Calculated properties

Within SCAN, ordered Rb$_{1.5}$K$_{0.5}$Se (P$\bar{4}$m2) is found to have an enthalpy of formation of -1.2 eV atom⁻¹. Within SevenNet-l3i5 (machine-learned potential), intermetallic Mo$_{2}$Rh (Fd$\bar{3}$m) is found to have an enthalpy of formation of 0.2 eV atom⁻¹. intermetallic ZnInAl (P4/nmm) was studied in PET-OMAD-S (machine-learned potential), where its enthalpy of formation equals 0.0 eV atom⁻¹. SnPAsO6 (P312) was studied in SOGGA, where its enthalpy of formation equals -1.6 eV atom⁻¹. Within DFT (LDA), CdSiN$_{2}$ (I$\bar{4}$2d) is found to have an enthalpy of formation of -0.8 eV atom⁻¹. BiCaS$_{2}$Br (C2/m) was studied in rev-vdW-DF2, where its enthalpy of formation equals -1.4 eV atom⁻¹. Sb$_{2}$CrO$_{2}$Se$_{3}$ (I4/mmm) was studied in DFT-r2SCAN, where its enthalpy of formation equals -0.7 eV atom⁻¹. Mg2LuAs2 (P-3m1) was studied in DFT-HSE06 (remark: doubtful: it includes the strain energy of another functional's geometry), where its enthalpy of formation equals -0.9 eV atom⁻¹.